Simulation summary

H at the Rh Σ3 (111)[1-10] symmetric tilt GB (fcc), one solute atom per 0.75 nm² | r²SCAN (remark: this method missed its lab check) | segregation energy at the most stable site, relative to an interstitial site in bulk Rh (negative = favorable segregation) 0.00 eV
N on O's site near the interface of amorphous Al2O3 on amorphous InGaZnO4, 2.7 Å into the amorphous InGaZnO4 from interface 2 | r²SCAN (remark: one site in one model; the glass itself may hold the carrier; includes a wider rearrangement of the stack; an unsure charge correction; the same calculation in HSE06 missed its lab check) | ε(+3/+2) − E_VBM, a-InGaZnO4 0.71 eV
tetragonal TiO2 (titanium(IV) oxide) (space group P4_2/mnm), cleavage along the (110) plane, rutile-type structure, cut between atomic planes 0.71 Å apart, with O outermost on both sides | r²SCAN (remark: on a k-mesh that may miss the band edges) | calculated band-gap energy at an unrelaxed cleavage opening of 0.15 Å 2.21 eV | calculated band-gap energy at an unrelaxed cleavage opening of 0.3 Å 2.19 eV | calculated band-gap energy at an unrelaxed cleavage opening of 0.45 Å 2.15 eV | calculated band-gap energy at an unrelaxed cleavage opening of 0.6 Å 2.11 eV | calculated band-gap energy at an unrelaxed cleavage opening of 0.8 Å 2.04 eV | calculated band-gap energy at an unrelaxed cleavage opening of 1.05 Å 1.88 eV
dissociation of adsorbed CH3OH into adsorbed CH3O and H on the Ni/Si-terminated NiSi(111) surface | harmonic transition-state theory on optB88-vdW//rev-vdW-DF2 (remark: the same calculation in rev-vdW-DF2 missed its lab check on barriers) | log10(k1/s⁻¹), forward step, T = 200 °C 11.6 | log10(k1/s⁻¹), forward step, T = 300 °C 11.8 | log10(k1/s⁻¹), forward step, T = 400 °C 11.9 | log10 of the reverse rate constant in s⁻¹ at 300 °C, per site at unit coverages -1.7 | log10 of the reactive sticking coefficient at 300 °C 0.0
otherwise hydrogen-saturated 2×1 silicon (001) surface, band of the Ge-H stretch of GeH bonded to Ge and two Si (one mode per cell) at the reacting site after the step SiH4(g) → SiH3* + H* (at the two atoms of one dimer (bare Ge and bare Ge)), 2.4 nm² cell | PBEsol (remark: not checked against measurements; the product may have lower forms) | absolute IR intensity A per cell (E-field perpendicular to the surface) 18 km/mol
interstitial H in amorphous Ga-Zn oxide (Ga:Zn = 5:1), mean over sites, Fermi level at the conduction band minimum, against ½H2 | HSE06 (remark: a learned potential made the glass; not checked against measurements; some of its traps are shallow in r2SCAN, and may ionise in a larger cell) | E_form, charge state -1 0.41 eV
reaction Al(CH3)3* → Al(CH3)2* + CH3* on Al/Ni-terminated NiAl(110) precovered with 2.4 acac per nm², 1.64 nm² cell, acac: acetylacetonate | RPBE//rev-vdW-DF2 (remark: the clean surface's cell may differ in width) | difference in gas-referenced transition-state energy between the covered and clean surfaces (covered − clean) 1.24 eV
wurtzite GaN co-doped with Mg on 2.08% of cation sites and O on 2.08% of anion sites, stress-free, one quasi-random Ga47MgN47O cell, single domain | r2SCAN+rVV10 | clamped-ion piezoelectric coefficient e33 -0.85 C m⁻² | e33, ionic part 1.66 C m⁻² | unrelaxed-ion elastic constant C33 458 GPa
Σ51(117) symmetric tilt grain boundary with a [1-10] rotation axis in fcc Al | PBEsol (remark: not checked against measurements; the cut leaves faces that lie above the crystal's plain ones) | W_sep (work of separation) 1.85 J/m2
unsupported 8-cation-layer (011) slab cleaved from ferroelectric o-Hf0.5Zr0.5O2 (Pca21), polar axis c, Hf and Zr in alternate planes, 1×2 cell, with 1 × (OH⁻ added on the positive face and H⁺ added on the negative face) per 75 Å² cell | r2SCAN+rVV10 (remark: the same calculation in HSE06 missed its lab check; sensitive to the arrangement of H; the k-mesh can miss a band edge) | IE from the bulk valence band edge (P⁺ face) 6.61 eV | bulk-referenced ionization potential of the negatively polarized surface 7.25 eV
aqueous-phase [Fe(CH3N5)2(OH)2(H2O)2]+, distorted octahedral, sextet, ligand bound by 2 ring N, protonated at ring N ×2; ligand, in any protonation state: 5-aminotetrazolate | ωB97M-V/SMD//B3LYP-D4 with no outer waters | lowest Wiberg bond order from Fe to the ligand's ring N 0.18 | highest Wiberg bond order from Fe to the ligand's ring N 0.24 | smallest Wiberg bond order among the Fe–OH bonds 0.50 | highest WBI among the Fe–OH bonds 0.57 | WBI_min(Fe–OH2) 0.14 | max. WBI(Fe–OH2) 0.17
Ge (space group Fd-3m), P on Ge's site at the 90° Shockley partial, Burgers vector 1/6⟨112⟩, line along ⟨110⟩, glide plane (111), core structure: glide set, with the double-period reconstruction, one defect per 16.1 Å of line | r²SCAN | nearest-neighbor distance of P in bulk, q = +1 2.43 Å | Löwdin atomic charge on P in the bulk (q = +1) 0.07 e
gaseous GaH2, name: gallium dihydride | ωB97X-D3(BJ) | distance from the gallium centre to a ligand hydrogen atom 1.589 Å | H–Ga–H valence angle 120 deg
HfO2 on In-terminated InAs(001), O atom (bonded to 3 Hf at 1.94 to 2.09 Å; 5.5 Å into the amorphous HfO2 from the interface) in a stack | HSE06 ΔSCF (remark: atoms' shifts narrowly missed their lab check; one small model of the interface) | O 1s core-electron binding energy shift (ΔCEBE), with the a-HfO2 interior average set to zero -0.12 eV
m-ZrO2(-111), clean before modification, with 5.3 O nm⁻² converted to 2 Br each, 1.33 nm² cell | r2SCAN+rVV10 (remark: a rebuilt layer, which a real surface needn't reach) | nbb,broken per simulation cell 3
amorphous InGaZnO4, O atom (bonded to 2 In and 1 Ga; to 2 In, 1 Ga and 1 Zn without the defect; 2.83 Å from the defect) at an O vacancy (charge 0; the missing O was bonded to 1 In, 1 Ga and 2 Zn; nearest metals In at 1.7 Å, Ga at 1.7 Å, Zn at 2.4 Å, Zn at 2.8 Å and In at 3.6 Å) | r²SCAN (remark: not checked against measurements; a learned potential made the glass; with the core hole its sign may differ) | initial-state O 1s binding energy relative to the average for oxygen in the defect-free film -0.47 eV | initial-state oxygen 1s core-electron binding energy minus that of the same atom without the defect -0.33 eV
the reaction Al(C2H5)Br2* → AlBr2* + C2H5* on Al-terminated Al3Ta(110) | harmonic transition-state theory on optB88-vdW//rev-vdW-DF2 (remark: the same calculation in rev-vdW-DF2 missed its lab check on barriers; the saddle is mainly another motion than the bond's breaking) | log10(k1/s⁻¹), forward step, T = 200 °C 5.7 | log10(k1/s⁻¹), forward step, T = 300 °C 6.8 | log10(k1/s⁻¹), forward step, T = 400 °C 7.6 | log10 of the reverse rate constant in s⁻¹ at 300 °C, per site at unit coverages 10.9 | log10 of the reactive sticking coefficient at 300 °C 0.0
gas-phase dissociation AlEtCl2 → AlEtCl + Cl | B2GP-PLYP-D3(BJ)//ωB97X-D3(BJ) (remark: not checked against measurements) | bond dissociation energy (BDE) at 0 K 5.04 eV
zinc-blende indium monoarsenide, F_As center, neutral, F relaxed off the site, like an interstitial beside a vacancy, 1e20 defects/cm³ | HSE06 (partly with r2SCAN force constants) + T-matrix and Boltzmann transport (remark: the same calculation in r2SCAN missed its lab check; rough, as a distortion around the defect is nearly unstable) | κ_lat at 300 K with boundary scattering (L = 20 nm) 2.34 W/m-K | κ_lat at 300 K with boundary scattering (L = 100 nm) 3.92 W/m-K | κ_lat at 300 K with boundary scattering (L = 1000 nm) 6.35 W/m-K
elementary step acac* → CH3C(O)CHC(CH2)O* + H* on IrAl(110) terminated by both Al and Ir, acac: acetylacetonate | optB88-vdW//rev-vdW-DF2 (remark: not checked against measurements) | surface reaction energy ΔE, each adsorbate in its own cell -0.38 eV
electron-induced heterolytic cleavage FeS2 → FeS⁺ + S⁻ in the gas phase | PBE0-D3(BJ)//ωB97X-D3(BJ) (remark: not checked against measurements; a ground state's spin is unsure) | 0 K thermochemical limit for the reaction 8.89 eV
ferroelectric Pca2_1 Hf0.5Zr0.5O2(111) film sandwiched between Ru(0001) electrodes under short-circuit conditions, 6 cation planes thick, ordered alloy, hcp Ru strained to fit the film, abrupt single-domain model, polarization counted from cubic fluorite | r2SCAN+rVV10 (remark: not checked against measurements) | mid-film out-of-plane polarization as a fraction of the bulk value 109 %
elementary step CH2NC(CH3)NC* + O* → CHNC(CH3)NC* + OH* on Ru(0001) | r2SCAN+rVV10//rev-vdW-DF2 (remark: the same calculation in rev-vdW-DF2 missed its lab check) | activation barrier from reactants adsorbed at infinite separation 1.45 eV
gas-phase dissociative ionization e⁻ + SnCl3(NHtBu) → SnCl2(NHtBu) + Cl⁺ + 2 e⁻ | PBE0-D3(BJ)//ωB97X-D3(BJ) (remark: not checked against measurements) | 0 K thermochemical limit for the reaction 16.45 eV